Computed values

hydroxylated wurtzite ZnO(0001) (5.6 bridging OH/nm²), surface O atom (bonded to 3 Zn, and to In of the adsorbate; level with the adsorbate-free surface's top heavy atom) beside the adsorbed product of the step O-H* + InMe2(dmp) → O-InMe(dmp)* + CH4 (dmp = 3-dimethylaminopropyl), adsorbate coverage of 0.92 per nm² | r2SCAN ΔSCF on r2SCAN+rVV10 geometries (remark: its lab check passed, but had no case like this; the slab has an unscreened polarization field; the product may have lower forms) | final-state relaxation term in BE(O 1s) − BE(substrate O 1s) -0.18 eV